Calculated properties

Formula & Symmetry & Method & Result \\
\hline
monoclinic Ag$_{2}$Al$_{2}$Te$_{3}$S & C2, No. 5 & r2SCAN with spin–orbit coupling & E$_{g}$ (r2SCAN+SOC) 1.65 eV \\
AgBiMo2O8 & I-4m2 & DFT-r2SCAN & electron band mass 1.30 m_0 \\
rhombohedral Rb$_{6}$ZnCl$_{8}$ & R$\bar{3}$, No. 148 & r2SCAN+rVV10 & electron band mass 0.57 m_0 \\
monoclinic Li$_{3}$RaP$_{2}$ & C2/m, No. 12 & r2SCAN shifted to the HSE06 gap & n$_{∞}$ 2.76; high-frequency dielectric constant 7.61; refractive index at a wavelength of 589 nm 3.09; double refraction at long wavelengths 0.148; optical anisotropy Δn (589 nm) 0.099; photon energy hν at the 1 per micron onset of direct absorption 1.68 eV \\
hexagonal K$_{3}$Cr$_{2}$Cl$_{9}$ & P6$_{3}$/m, No. 176 & r2SCAN+U+rVV10 & V$_{zz}$ at the Cr nucleus -0.133 ×10²¹ V/m²; EFG asymmetry parameter η at the Cr site 0.14; unsigned quadrupole coupling constant (QCC) of Cr 0.483 MHz; highest zero-field quadrupole resonance frequency of the Cr nuclei 0.242 MHz \\
RuRhPt2 & R3m & DFT-r2SCAN & avg. Im ε$_{inter}$ for λ from 800 to 2500 nm 93 \\
monoclinic ReP$_{2}$O$_{7}$ & P2$_{1}$, No. 4 & DFT-r2SCAN & unsigned on-site spin magnetic moment (Re, w/ SOC) 1.44 μ_B \\
cubic PdIn$_{5}$S$_{8}$ & F$\bar{4}$3m, No. 216 & DFT-r2SCAN & occupied S 3p band center relative to the Fermi level -3.47 eV \\
rhombohedral Cu$_{2}$AuIn$_{4}$ & R$\bar{3}$m, No. 166 & DFT-r2SCAN & Cu-3d N(E$_{F}$) per eV per Cu atom 0.071; Au-5d N(E$_{F}$) per eV per Au atom 0.069; In-5s N(E$_{F}$) per eV per In atom 0.076; In-5p N(E$_{F}$) per eV per In atom 0.39 \\
monoclinic BaHgF$_{4}$ & C2/c, No. 15 & DFT-r2SCAN & conduction-band density-of-states effective mass 0.67 m_0; effective density of states in the conduction band at room temperature 1.4e+19 cm⁻³; energy offset of the second conduction band from the first 1.77 eV; m$_{h}$ 5.5 m_0; m*$_{DOS}$,h 8.3 m_0; VB effective density of states at room temperature 6e+20 cm⁻³ \\
orthorhombic LaScGa$_{2}$ & Amm2, No. 38 & DFT-r2SCAN & mean atomic volume 24.5 Å³ per atom \\
orthorhombic ScZnGa$_{4}$ & Immm, No. 71 & DFT-r2SCAN & formation energy per atom -0.28 eV atom⁻¹ \\
CeAu2Ge2 & C2/m & DFT-r2SCAN & N(E$_{F}$) with SOC 0.36 per eV per atom \\
orthorhombic Pb$_{2}$(HF$_{2}$)F$_{3}$ & Cmcm, No. 63 & r2SCAN+rVV10 & electron band mass 0.83 m_0 \\
orthorhombic Ti$_{4}$PdN$_{2}$ & Cmcm, No. 63 & DFT-r2SCAN & small-sphere absorption in water over the 400–700 nm range 17 μm²/μm³; small-sphere absorption in water over the 700–1350 nm range 4.9 μm²/μm³ \\
YCrSe3 & Pnma & DFT-r2SCAN & formation energy per atom -1.46 eV atom⁻¹ \\